DFT results

beta-Si3N4 [P63/m], C on N's site next to Ge on Si's site, charge 0, spin 1/2, on the N site with 3 Si at a mean 1.73 Å, about Cs symmetry, nucleus: N with 3 Si at 1.73 Å, 2.85 Å from the atom with the most spin, mean of 2 alike by DD-PBE0 on HSE06 geometries => ¹⁴N isotropic hyperfine coupling constant 2.58 MHz, b(¹⁴N) in A∥ = a + 2b 0.95 MHz, ¹⁴N nuclear quadrupole coupling constant -2.28 MHz, atomic spin population (Voronoi partitioning) 0.014 electrons